First-principles data

wurtzite BeO [P63mc], vacancy of Be next to a vacancy of O, in its lowest form at each charge
functional: DD-r2SCAN
remark: not checked against measurements
relaxation volume (charge -1, Fermi level at the valence band top): 2.7 Å³
relaxation volume (charge -1, Fermi level at the conduction band bottom): -5.4 Å³
slope of the formation energy with tensile biaxial strain in the (001) plane (charge -1, Fermi level at the valence band top): -127 meV/%
slope of the formation energy with tensile strain under uniaxial stress along [100] (charge -1, Fermi level at the valence band top, minimum over orientations): -49 meV/%
slope of the formation energy with tensile strain under uniaxial stress along [100] (charge -1, Fermi level at the valence band top, maximum over orientations): -47 meV/%

SiC [P6_3mc], Hf occupying the Si lattice site at a (4,4)-type quadruple Shockley fault lying in the (0001) plane, 4H polytype, Zhdanov notation read towards the Si face, charge state 0
functional: r2SCAN (VASP)
relaxation volume (far from the fault): 10.1 Å³

baddeleyite-type HfO2, Ni atom occupying a Hf lattice site, global-minimum configuration found for each charge state
functional: r2SCAN meta-GGA
remark: not checked against measurements
relaxation volume (charge -2, Fermi level at the valence band top): 2.8 Å³
relaxation volume (charge -2, Fermi level at the conduction band bottom): 1.0 Å³

diamond (C), substitutional Mn dopant, global-minimum configuration found for each charge state
functional: DD-r2SCAN
relaxation volume (charge 0): 8.8 Å³
slope of the formation energy with tensile biaxial strain in the (001) plane (charge 0, minimum over orientations): -480 meV/%
slope of the formation energy with tensile biaxial strain in the (001) plane (charge 0, maximum over orientations): -448 meV/%
slope of the formation energy with tensile strain under uniaxial stress along [110] (charge 0, minimum over orientations): -238 meV/%
slope of the formation energy with tensile strain under uniaxial stress along [110] (charge 0, maximum over orientations): -222 meV/%

monoclinic Ga2O3, F atom occupying an O lattice site complexed with a Li atom occupying a Ga lattice site, global-minimum configuration found for each charge state
functional: HSE06 hybrid DFT
remark: not checked against measurements
relaxation volume (charge 0): 1.6 Å³

diamond cubic Si [Fd-3m], substitutional Ni dopant, global-minimum configuration found for each charge state
functional: r2SCAN meta-GGA
relaxation volume (charge +1, Fermi level at the valence band top): -6.6 Å³
relaxation volume (charge +1, Fermi level at the conduction band bottom): -9.4 Å³
slope of the formation energy with tensile biaxial strain in the (001) plane (charge +1, Fermi level at the valence band top, minimum over orientations): 12 meV/%
slope of the formation energy with tensile biaxial strain in the (001) plane (charge +1, Fermi level at the valence band top, maximum over orientations): 70 meV/%
slope of the formation energy with tensile strain under uniaxial stress along [110] (charge +1, Fermi level at the valence band top, minimum over orientations): -38 meV/%
slope of the formation energy with tensile strain under uniaxial stress along [110] (charge +1, Fermi level at the valence band top, maximum over orientations): 49 meV/%

zinc blende GaAs, As vacancy complexed with a H interstitial defect, global-minimum configuration found for each charge state
functional: DD-r2SCAN
relaxation volume (charge +2, Fermi level at the valence band top): 12.1 Å³
relaxation volume (charge +2, Fermi level at the conduction band bottom): 48.4 Å³
slope of the formation energy with tensile biaxial strain in the (001) plane (charge +2, Fermi level at the valence band top): -65 meV/%
slope of the formation energy with tensile strain under uniaxial stress along [110] (charge +2, Fermi level at the valence band top, minimum over orientations): -37 meV/%
slope of the formation energy with tensile strain under uniaxial stress along [110] (charge +2, Fermi level at the valence band top, maximum over orientations): -27 meV/%

sinoite (Si2N2O), antisite O on the N sublattice complexed with the Si vacancy, global-minimum configuration found for each charge state
functional: DD-r2SCAN
remark: not checked against measurements
relaxation volume (charge 0): -11.9 Å³

hexagonal La2O3 [P-3m1], O vacancy, global-minimum configuration found for each charge state
functional: HSE06 hybrid DFT
remark: not checked against measurements
relaxation volume (charge +2, Fermi level at the valence band top): 3.6 Å³
relaxation volume (charge +2, Fermi level at the conduction band bottom): 5.3 Å³
slope of the formation energy with tensile biaxial strain in the (001) plane (charge +2, Fermi level at the valence band top): 12 meV/%
slope of the formation energy with tensile strain under uniaxial stress along [100] (charge +2, Fermi level at the valence band top): 2 meV/%

CaF2-type CoSi2, W atom occupying a Co lattice site complexed with the Co vacancy, at the lowest point of the migration energy curve
functional: DFT (PBEsol)
remark: not checked against measurements
relaxation volume: 5.8 Å³

Cu [Fm-3m], substitutional In dopant
functional: r2SCAN meta-GGA
remark: the same calculation in PBEsol missed its lab check
relaxation volume: 9.9 Å³
slope of the formation energy with tensile biaxial strain in the (111) plane: -129 meV/%
slope of the formation energy with tensile strain under uniaxial stress along [100]: -17 meV/%

InGaZnO4 [P2/m], Al atom occupying a Ga lattice site complexed with a N atom occupying an O lattice site, no cation disorder, lowest-energy defect geometry at each charge
functional: HSE06 hybrid DFT
remark: the pair may not be bound; not checked against measurements
relaxation volume (charge -1, Fermi level at the valence band top): -1.9 Å³
relaxation volume (charge -1, Fermi level at the conduction band bottom): -5.6 Å³
slope of the formation energy with tensile biaxial strain in the (001) plane (charge -1, Fermi level at the valence band top): -18 meV/%
slope of the formation energy with tensile strain under uniaxial stress along [100] (charge -1, Fermi level at the valence band top): 6 meV/%

monoclinic ZrO2 [P2_1/c], Ru interstitial defect, at the lowest point of the migration energy curve
functional: r2SCAN meta-GGA
remark: a rival form or path lies close; not checked against measurements
relaxation volume (charge +1, Fermi level at the valence band top): 9.8 Å³
relaxation volume (charge +1, Fermi level at the conduction band bottom): 10.0 Å³

wurtzite GaN [P63mc], P on N's site, in its lowest form at each charge
functional: r2SCAN meta-GGA
remark: not checked against measurements
relaxation volume (charge +1, Fermi level at the valence band top): 14.5 Å³
relaxation volume (charge +1, Fermi level at the conduction band bottom): 20.2 Å³
slope of the formation energy with tensile biaxial strain in the (001) plane (charge +1, Fermi level at the valence band top): -259 meV/%
slope of the formation energy with tensile strain under uniaxial stress along [100] (charge +1, Fermi level at the valence band top, minimum over orientations): -107 meV/%
slope of the formation energy with tensile strain under uniaxial stress along [100] (charge +1, Fermi level at the valence band top, maximum over orientations): -48 meV/%

NiSi [Pnma], F atom occupying a Si lattice site
functional: r2SCAN meta-GGA
relaxation volume (192-site supercell): 1.5 Å³
distance from the defect atom to the nearest Ni atom: 2.00 Å
displacement of the F defect atom from the center of its site: 0.62 Å
Bader charge of the F defect atom: -0.75 e

bcc Fe [Im-3m], substitutional Li dopant
functional: DFT (PBEsol)
remark: the same calculation in RPBE missed its lab check
relaxation volume: -1.4 Å³
slope of the formation energy with tensile biaxial strain in the (110) plane: 24 meV/%
slope of the formation energy with tensile strain under uniaxial stress along [100]: 6 meV/%